Calculated properties

* bare Cu(111), reaction [C6H4N3]* + Ru(tmm)(CO)3 → [C6H4N3]Ru(tmm)(CO)2* + CO (Ru(tmm)(CO)3 = tricarbonyl(trimethylenemethane)ruthenium) at a full inhibitor layer of benzotriazole (bound by benzotriazole → C6H4N3* + ½ H2; 4.7 per nm²), less one molecule per cell,, 1.48 nm² cell, gas at 10 Pa: transition-state theory on rev-vdW-DF2//r²SCAN+rVV10 (remark: not checked against measurements; with estimated vibrations) log₁₀ of the net reaction rate per surface site (s⁻¹) at 150 °C, side reactions ignored -24.4, log₁₀ of the net reaction rate per surface site (s⁻¹) at 250 °C, side reactions ignored -20.0, log₁₀ of the net reaction rate per surface site (s⁻¹) at 350 °C, side reactions ignored -16.9
* clean (0001) facet of Ru, reaction Si(NCO)4 → Si(NCO)3* + NCO* at a full inhibitor layer of (dimethylamino)trimethylsilane (bound by SiMe3(NMe2) → SiC5H14N* + ½ H2; 1.9 per nm²), less one molecule per cell,, A = 1.57 nm², P = 10 Pa: transition-state theory on r²SCAN+rVV10 (remark: not checked against measurements; an unconfirmed saddle; the product can fall back, so it assumes a further step that takes 1 s; with estimated vibrations) log₁₀ of the net reaction rate per surface site (s⁻¹) at 150 °C, side reactions ignored -11.8, log₁₀ of the net reaction rate per surface site (s⁻¹) at 250 °C, side reactions ignored -9.2, log₁₀ of the net reaction rate per surface site (s⁻¹) at 350 °C, side reactions ignored -7.5
* amorphous SiO2 film surface with an areal OH density of 4.1/nm², reaction O-H* + CoCp(CO)2 → O-Co(CO)2* + CpH (CoCp(CO)2 = dicarbonyl(cyclopentadienyl)cobalt) at a full inhibitor layer of bis(dimethylamino)dimethylsilane (bound by SiMe2(NMe2)2 + H* → SiC4H12N* + C2H7N; 2.1 per nm²), A = 1.45 nm², P = 10 Pa: transition-state theory on r²SCAN+rVV10 (remark: not checked against measurements; one patch of a glass that a learned potential made; the slab has a lower form; with estimated vibrations) log₁₀ of the net reaction rate per surface site (s⁻¹) at 150 °C, side reactions ignored -19.7, log₁₀ of the net reaction rate per surface site (s⁻¹) at 250 °C, side reactions ignored -16.0, log₁₀ of the net reaction rate per surface site (s⁻¹) at 350 °C, side reactions ignored -13.5
* aminated monoclinic HfO2(001) surface with 3.8 NH2 and 3.8 OH groups per nm² (all in bridging sites), reaction O-H* + HfCl4 → O-HfCl3* + HCl at a full inhibitor layer of butanethiol (bound by BuSH + NH2* → C4H9S* + NH3; 3.8 per nm²), less one molecule per cell,, A = 1.06 nm², P = 10 Pa: transition-state theory on ωB97M-V//r²SCAN+rVV10 (remark: not checked against measurements; no saddle was found; the products lie above the transition state; the slab has a lower form; with estimated vibrations) log₁₀ of the net reaction rate per surface site (s⁻¹) at 150 °C, side reactions ignored -7.2, log₁₀ of the net reaction rate per surface site (s⁻¹) at 250 °C, side reactions ignored -2.6, log₁₀ of the net reaction rate per surface site (s⁻¹) at 350 °C, side reactions ignored 0.5
* bare W(110), reaction SiMe2(tBu)(NMe2) → SiMe2(tBu)* + NMe2* (SiMe2(tBu)(NMe2) = (tert-butyl)(dimethylamino)dimethylsilane), 1.13 nm² cell, gas at 10 Pa: transition-state theory on r²SCAN+rVV10 (remark: this method missed its lab check on sticking probabilities; crowded by its periodic images; with estimated vibrations) log₁₀ of the net reaction rate per surface site (s⁻¹) at 150 °C, side reactions ignored 2.9, log₁₀ of the net reaction rate per surface site (s⁻¹) at 250 °C, side reactions ignored 1.7, log₁₀ of the net reaction rate per surface site (s⁻¹) at 350 °C, side reactions ignored 0.9, log₁₀ of the net reaction rate per surface site (s⁻¹) at 450 °C, side reactions ignored 0.2
* TiN(100) (clean surface), reaction Ru(EtCp)(NC4H4) → C11H12NRu* + H* (by C-H scission, on the surface's metal atoms; Ru(EtCp)(NC4H4) = (ethylcyclopentadienyl)(pyrrolyl)ruthenium) at a full inhibitor layer of bis(dimethylamino)dimethylsilane (bound by SiMe2(NMe2)2 → SiC4H12N* + C2H6N*; 1.1 per nm²), A = 1.78 nm², P = 10 Pa: transition-state theory on rev-vdW-DF2//r²SCAN+rVV10 (remark: not checked against measurements; an unconfirmed saddle; assumes that the H is carried off; its electronic state is in doubt; with estimated vibrations) log₁₀ of the net reaction rate per surface site (s⁻¹) at 150 °C, side reactions ignored -15.6, log₁₀ of the net reaction rate per surface site (s⁻¹) at 250 °C, side reactions ignored -12.8, log₁₀ of the net reaction rate per surface site (s⁻¹) at 350 °C, side reactions ignored -10.8